DFT results

the reaction SiH(CH3)3* → Si(CH3)3* + H* on Ir(111) precovered with 11.6 F per nm², 1.03 nm² cell; harmonic transition-state theory on RPBE//rev-vdW-DF2 (remark: an adsorbed state may be short-lived; may be too fast, as any rise to the separated fragments isn't counted); base-10 logarithm of the forward reaction rate constant in s⁻¹ at 200 °C 2.1; base-10 logarithm of the forward reaction rate constant in s⁻¹ at 300 °C 3.7; base-10 logarithm of the forward reaction rate constant in s⁻¹ at 400 °C 4.8
Ti_Mo–H_ad complex in free-standing monolayer 2H-MoTe2; HSE06 hybrid DFT (remark: the same atoms are lower as another defect; not checked against measurements); binding energy of the complex (positive if bound) for neutral pair from neutral constituents 1.08 eV
NbN in Fm-3m, in tension along [100], other stresses relaxed; r2SCAN meta-GGA (remark: this method missed its lab check; in r2SCAN the structure is unstable, or nearly so, even before it's strained; earlier instabilities weren't tested); tensile σ_ideal (first true-stress peak) 30.3 GPa; ideal strength normalized by Young's modulus 0.047
SiBCN (amorphous, 8 at% H, model formula Si28B24N54C8H10), one He atom, transition-state geometry, one cell's bottleneck, ring composition 8 Si, 3 B, 11 N, center 1.95 Å from the nearest unperturbed host atom, shortest guest–host distance 1.99 Å (He–H); r2SCAN+rVV10 (remark: the glass is a bond-switching model); highest harmonic normal-mode frequency of the gas species with the glass network fixed 450 1/cm; 2nd highest harmonic vibrational wavenumber of the guest in the rigid glass 270 1/cm
amorphous HfO2 and amorphous SiO2 between TiN(001) electrodes with 1.7 more O per nm², mean line of the regular O atoms 3 to 5.5 Å from the metal in the amorphous HfO2 in a stack; PBEsol ΔSCF on r2SCAN geometries (remark: one small model of the interface; the oxide's binding energies are probably too high); O 1s binding energy relative to the Fermi level, calibrated to one measured line 531.33 eV
diamond cubic silicon, Bi_Si center, [defect] = 1×10²⁰ cm⁻³, q = +1, ignoring scattering from mobile carriers; r2SCAN + T-matrix and Boltzmann transport (remark: this method missed its lab check on dopants that give free carriers); average phonon-defect scattering rate at 1 THz due to force-constant changes only 0.0098 ns⁻¹; average phonon-defect scattering rate at 1.5 THz due to force-constant changes only 0.057 ns⁻¹; average phonon-defect scattering rate at 2 THz due to force-constant changes only 0.23 ns⁻¹; average phonon-defect scattering rate at 3 THz due to force-constant changes only 3.5 ns⁻¹; average phonon-defect scattering rate at 4 THz due to force-constant changes only 48 ns⁻¹; average phonon-defect scattering rate at 6 THz due to force-constant changes only 30 ns⁻¹
O(2×1)/Mo(110) with threefold-hollow adsorption at θ_O = 0.5, O atom (bonded to H and C, and to 2 Mo of the surface) of intact adsorbed iPrOH, coverage 0.89 × 10¹⁴ cm⁻²; r2SCAN on r2SCAN+rVV10 geometries; ground-state Bader charge of O -1.23 e; Bader charge on O in the core-hole state, including the charge of the hole -0.85 e; core-hole-induced increase in the adsorbate's Bader electron count (overestimates CT) 0.35
otherwise bare GaN(11-20), reaction H2(g) + Cl* → H* + HCl(g) (exchange with a surface group; the molecule's H atom bonds to the surface group's Cl atom, and the rest of the molecule stays on the surface) at a surface Ga atom, neighbouring N site occupied by H, cell area 1.14 nm²; HSE06-D3(BJ)//r2SCAN+rVV10 (remark: not checked against measurements; the saddle covers only part of the step); ΔE‡ (from the adsorbed state) 1.32 eV; E_TS − E(separated reactants) 1.10 eV; activation energy of the reverse reaction starting from an intermediate 0.88 eV; maximum uphill energy along the full pathway through desorption, from any state to any later one 1.41 eV
amorphous mixed oxide of indium, gallium and zinc in the atomic proportions 1:3:2, Ga atom (bonded to 4 O at 1.83 to 1.87 Å), quenched sample no. 1, free of defects; r2SCAN with semicore states (remark: such values missed their lab check; a learned potential made the glass); ⁷¹Ga quadrupolar coupling constant C_Q 29.1 MHz
wurtzite aluminum nitride, Ge_Al–O_N center, charge 0, atom: Al with 1 O at 1.81 Å and 3 N at 1.89 to 1.90 Å, 1.8 Å from the defect; PBEsol ΔSCF on r2SCAN geometries (remark: such values missed their lab check, which had only other elements); Al 2p core-level shift relative to the perfect crystal 0.30 eV
dissociation of MoBr(CO) into Mo(CO) and Br in the gas phase; PBE0-D3(BJ)//ωB97X-D3(BJ) (remark: not checked against measurements); bond dissociation energy at 0 K 4.17 eV
low-density amorphous InGaZnO4 (4.75 g/cm³), O atom (bonded to 1 In, 1 Ga and 1 Zn; 3.68 Å from the defect) at interstitial H (charge +1; as a hydroxyl; nearest metals In at 2.6 Å, In at 2.6 Å, Zn at 3.7 Å, Zn at 3.7 Å and Zn at 3.8 Å); LAK on r2SCAN geometries (remark: such values missed their lab check; a learned potential made the glass); nuclear quadrupole coupling constant C_Q of ¹⁷O 5.43 MHz